When an O atom (bonded to 3 In and 1 Zn; 3.31 Å from the defect) at interstitial H (charge +1; as a hydroxyl; nearest metals In at 2.4 Å, In at 2.7 Å, Zn at 2.8 Å, Ga at 2.8 Å and In at 2.9 Å) in amorphous InGaZnO₄ is calculated with LAK on r²SCAN geometries (remark: such values missed their lab check; a learned potential made the glass), the oxygen-17 quadrupolar coupling C_Q is -3.15 MHz.
When an O atom (bonded to 2 In and 1 Ga; 3.50 Å from the defect) at an O vacancy (charge 0; the missing O was bonded to 3 In and 1 Zn; nearest metals Zn at 1.7 Å, In at 1.8 Å, In at 2.2 Å, In at 2.6 Å and Zn at 3.5 Å) in In-Ga-Zn oxide (amorphous, 2:1:1 metal atomic ratio) is calculated with HSE06 on r²SCAN geometries (remark: such values missed their lab check; a learned potential made the glass), the oxygen-17 quadrupolar coupling C_Q is 4.88 MHz.
We ran HSE06 on r²SCAN geometries on an O atom (bonded to 3 Ga; 3.62 Å from the defect) at interstitial H (charge -1; as a hydroxyl; nearest metals Ga at 2.4 Å, Ga at 2.4 Å, Ga at 2.8 Å, Ga at 3.0 Å and Ga at 3.3 Å) in amorphous Ga₂O₃ (remark: such values missed their lab check; a learned potential made the glass; metals trap two of the electrons, and in HSE06 such forms are almost never as stable as charge +1; includes a lasting rearrangement of the glass) and found that its oxygen-17 quadrupolar coupling C_Q is 5.81 MHz.
We ran r²SCAN with semicore states on an O atom (bonded to 2 Ga and 1 Zn at 1.83 to 2.24 Å) in amorphous In-Ga-Zn oxide (In:Ga:Zn = 2:3:1) (defect-free, quenched sample 2) (remark: such values missed their lab check; a learned potential made the glass) and found that its oxygen-17 quadrupolar coupling C_Q is 4.98 MHz.
When an O atom (bonded to 1 In, 1 Ga and 2 Zn at 1.87 to 2.45 Å) in In-Ga-Zn oxide (amorphous, 2:1:3 metal atomic ratio) (pristine structure from quench run 2) is calculated with LAK on r²SCAN geometries (remark: such values missed their lab check; a learned potential made the glass; the sign means little, as η is near 1), the oxygen-17 quadrupolar coupling C_Q is -4.21 MHz.
When an O atom (bonded to 2 In and 2 Zn at 2.01 to 2.23 Å) in In-Ga-Zn oxide (amorphous, 2:1:2 metal atomic ratio) (pristine structure from quench run 2) is calculated with r²SCAN with semicore states (remark: such values missed their lab check; a learned potential made the glass), the oxygen-17 quadrupolar coupling C_Q is -3.07 MHz.
We ran r2SCAN on an O atom (bonded to 2 In and 1 Ga; 3.49 Å from the defect) at interstitial H (charge -1; as a hydroxyl; nearest metals Ga at 2.4 Å, Ga at 2.4 Å, Ga at 2.6 Å, In at 2.9 Å and In at 3.1 Å) in amorphous indium gallium oxide with an atomic In:Ga ratio of 1:1 (remark: such values missed their lab check; a learned potential made the glass; it may ionize in a larger cell; metals trap two of the electrons, and in HSE06 such forms are almost never as stable as charge +1; includes a lasting rearrangement of the glass) and found that its oxygen-17 quadrupolar coupling C_Q is 5.52 MHz and its asymmetry parameter of the nuclear quadrupole interaction is 0.22.
We ran LAK on r²SCAN geometries on an O atom (bonded to 2 Ga and 1 Zn; 3.20 Å from the defect) at an O vacancy holding one H (charge -1; as H on metal; the missing O was bonded to 1 In, 1 Ga and 1 Zn; nearest metals Zn at 1.8 Å, In at 2.3 Å, Ga at 2.8 Å, Zn at 3.2 Å and Ga at 3.5 Å) in In-Ga-Zn oxide (amorphous, 1:3:2 metal atomic ratio) (remark: such values missed their lab check; a learned potential made the glass; metals trap two of the electrons, and in HSE06 such forms are almost never as stable as charge +1; includes a lasting rearrangement of the glass) and found that its oxygen-17 quadrupolar coupling C_Q is 5.11 MHz.
When an O atom (bonded to 2 In and 2 Zn; to 1 In, 1 Ga and 2 Zn without the defect; 3.32 Å from the defect) at interstitial H (charge -1; as a hydroxyl; nearest metals Ga at 2.5 Å, In at 2.5 Å, In at 2.6 Å, In at 2.7 Å and Zn at 2.8 Å) in In-Ga-Zn oxide (amorphous, 1:1:4 metal atomic ratio) is calculated with LAK on r²SCAN geometries (remark: such values missed their lab check; a learned potential made the glass; it may ionize in a larger cell; metals trap two of the electrons, and in HSE06 such forms are almost never as stable as charge +1; includes a lasting rearrangement of the glass), the oxygen-17 quadrupolar coupling C_Q is 1.72 MHz.
When an O atom (bonded to 3 In and 1 Zn; 2.51 Å from the defect) at interstitial H (charge -1; as H on metal; nearest metals Zn at 1.7 Å, In at 1.8 Å, Zn at 2.7 Å, Zn at 2.8 Å and Zn at 2.8 Å) in amorphous indium zinc oxide with an atomic In:Zn ratio of 1:1 is calculated with HSE06 on r²SCAN geometries (remark: such values missed their lab check; a learned potential made the glass; usually not the lowest form at this charge), the oxygen-17 quadrupolar coupling C_Q is -1.66 MHz.
We ran r2SCAN on an O atom (bonded to 3 In and 1 Ga; 3.89 Å from the defect) at interstitial H (charge +1; as a hydroxyl; nearest metals Ga at 2.3 Å, Ga at 2.3 Å, Zn at 2.4 Å, Zn at 2.5 Å and In at 2.6 Å) in In-Ga-Zn oxide (amorphous, 2:2:1 metal atomic ratio) (remark: such values missed their lab check; a learned potential made the glass; includes a lasting rearrangement of the glass) and found that its oxygen-17 quadrupolar coupling C_Q is -2.55 MHz and its asymmetry parameter of the nuclear quadrupole interaction is 0.43.
When an O atom (bonded to 2 In and 1 Ga at 1.82 to 2.13 Å) in In-Ga-Zn oxide (amorphous, 3:1:1 metal atomic ratio) (pristine structure from quench run 4) is calculated with LAK on r²SCAN geometries (remark: such values missed their lab check; a learned potential made the glass), the oxygen-17 quadrupolar coupling C_Q is 4.87 MHz.
We ran HSE06 on r²SCAN geometries on an O atom (bonded to 3 Ga; 2.48 Å from the defect) at an O vacancy (charge 0; the missing O was bonded to 3 Ga; nearest metals Ga at 1.6 Å, Ga at 1.6 Å, Ga at 2.3 Å, Ga at 3.3 Å and Ga at 3.7 Å) in amorphous gallium zinc oxide with an atomic Ga:Zn ratio of 5:1 (remark: such values missed their lab check; a learned potential made the glass) and found that its oxygen-17 quadrupolar coupling C_Q is 5.30 MHz.
We ran LAK on r²SCAN geometries on an O atom (bonded to 2 In and 2 Zn; 3.82 Å from the defect) at interstitial H (charge -1; as a hydroxyl; nearest metals In at 2.6 Å, In at 2.8 Å, Zn at 2.8 Å, In at 2.9 Å and Zn at 3.0 Å) in In-Ga-Zn oxide (amorphous, 4:2:3 metal atomic ratio) (remark: such values missed their lab check; a learned potential made the glass; it may ionize in a larger cell; metals trap two of the electrons, and in HSE06 such forms are almost never as stable as charge +1) and found that its oxygen-17 quadrupolar coupling C_Q is 2.55 MHz.
When an O atom (bonded to 1 In, 1 Ga and 1 Zn; 3.01 Å from the defect) at an O vacancy (charge 0; the missing O was bonded to 2 Ga and 1 Zn; nearest metals Ga at 1.5 Å, Ga at 1.6 Å, Zn at 2.1 Å, Zn at 3.4 Å and Ga at 3.5 Å) in In-Ga-Zn oxide (amorphous, 1:2:1 metal atomic ratio) is calculated with HSE06 on r²SCAN geometries (remark: such values missed their lab check; a learned potential made the glass), the oxygen-17 quadrupolar coupling C_Q is -4.19 MHz.
We ran LAK on r²SCAN geometries on an O atom (bonded to 4 In; 2.81 Å from the defect) at interstitial H (charge -1; as H on metal; nearest metals In at 1.9 Å, In at 2.0 Å, Ga at 2.8 Å, In at 3.0 Å and In at 3.1 Å) in amorphous In-Ga-Zn oxide (In:Ga:Zn = 4:1:1) (remark: such values missed their lab check; a learned potential made the glass; usually not the lowest form at this charge) and found that its oxygen-17 quadrupolar coupling C_Q is 2.12 MHz.
We ran HSE06 on r²SCAN geometries on an O atom (bonded to 3 In and 1 Zn; 3.03 Å from the defect) at an O vacancy holding one H (charge +1; as H on metal; the missing O was bonded to 2 In and 1 Zn; nearest metals In at 2.1 Å, In at 2.1 Å, Zn at 2.2 Å, In at 3.2 Å and Zn at 3.2 Å) in In-Ga-Zn oxide (amorphous, 5:1:3 metal atomic ratio) (remark: such values missed their lab check; a learned potential made the glass) and found that its oxygen-17 quadrupolar coupling C_Q is -1.76 MHz.
When an O atom (bonded to 1 In and 2 Ga; to 2 In and 2 Ga without the defect; 2.20 Å from the defect) at an O vacancy holding one H (charge -1; as H on metal; the missing O was bonded to 1 In and 3 Ga; nearest metals Ga at 1.5 Å, Ga at 2.1 Å, Ga at 2.1 Å, In at 2.3 Å and In at 3.5 Å) in amorphous indium gallium oxide with an atomic In:Ga ratio of 1:5 is calculated with LAK on r²SCAN geometries (remark: such values missed their lab check; a learned potential made the glass; metals trap two of the electrons, and in HSE06 such forms are almost never as stable as charge +1), the oxygen-17 quadrupolar coupling C_Q is 2.79 MHz.
We ran r²SCAN with semicore states on an O atom (bonded to 4 In at 2.09 to 2.31 Å) in amorphous In-Zn oxide (In:Zn = 2:1) (defect-free, quenched sample 1) (remark: such values missed their lab check; a learned potential made the glass; the sign means little, as η is near 1) and found that its oxygen-17 quadrupolar coupling C_Q is 2.86 MHz.
We ran HSE06 on r²SCAN geometries on an O atom (bonded to 2 In and 1 Ga; 3.38 Å from the defect) at interstitial H (charge -1; as H on metal; nearest metals In at 1.7 Å, Ga at 2.3 Å, In at 3.0 Å, Ga at 3.2 Å and Ga at 3.2 Å) in amorphous indium gallium oxide with an atomic In:Ga ratio of 3:1 (remark: such values missed their lab check; a learned potential made the glass; the structure isn't a minimum in HSE06; usually not the lowest form at this charge; includes a lasting rearrangement of the glass) and found that its oxygen-17 quadrupolar coupling C_Q is 5.94 MHz.
When an O atom (bonded to 1 Ga and 3 Zn; to 4 Zn without the defect; 2.51 Å from the defect) at an O vacancy holding one H (charge -1; as H on metal; the missing O was bonded to 4 Zn; nearest metals Zn at 1.8 Å, Zn at 1.8 Å, Zn at 2.2 Å, Zn at 2.7 Å and Zn at 3.3 Å) in amorphous gallium zinc oxide with an atomic Ga:Zn ratio of 1:5 is calculated with HSE06 on r²SCAN geometries (remark: such values missed their lab check; a learned potential made the glass; metals trap two of the electrons, and in HSE06 such forms are almost never as stable as charge +1), the oxygen-17 quadrupolar coupling C_Q is -2.48 MHz.
We ran HSE06 on r²SCAN geometries on an O atom (bonded to 1 Ga and 3 Zn at 1.87 to 2.33 Å) in amorphous gallium zinc oxide with an atomic Ga:Zn ratio of 1:1 (pristine structure from quench run 2) (remark: such values missed their lab check; a learned potential made the glass; the sign means little, as η is near 1) and found that its oxygen-17 quadrupolar coupling C_Q is 3.78 MHz.
We ran HSE06 on r²SCAN geometries on an O atom (bonded to 1 In and 2 Zn; 3.20 Å from the defect) at interstitial H (charge -1; as a hydroxyl; nearest metals Zn at 2.4 Å, Ga at 2.5 Å, Zn at 2.6 Å, In at 2.8 Å and In at 3.0 Å) in In-Ga-Zn oxide (amorphous, 5:1:6 metal atomic ratio) (remark: such values missed their lab check; a learned potential made the glass; it may ionize in a larger cell; metals trap two of the electrons, and in HSE06 such forms are almost never as stable as charge +1) and found that its oxygen-17 quadrupolar coupling C_Q is 4.50 MHz.